Calculated properties

The (110) surface plane of Tl5Br4I in I4/mmm (film 6.6 angstroms in thickness) was studied in r2SCAN, where its surface energy γ equals 0.07 J/m^2.
A Si-for-Ge substitution in MgPtPdGe in F-43m (1 out of 8) was studied in rSCAN, where its electronic density of states near the Fermi level (within about 0.4 eV) equals 0.409 states/eV per atom.
The (010) surface plane of HfNb2P in Cmcm (film 14.7 angstroms in thickness) was studied in r2SCAN, where its mean nearest-neighbour distance equals 2.585 Å, its slab thickness d between the centres of the outermost atoms equals 13.62 Å and its separation of the closest pair of atoms equals 2.526 Å.
Within BEEF-vdW, the (100) surface of Pd8Al2Sb in C2/m (13.2 Å film) (remark: doubtful: it includes the strain energy of another functional's geometry) is found to have a surface energy γ of 1.51 J/m^2.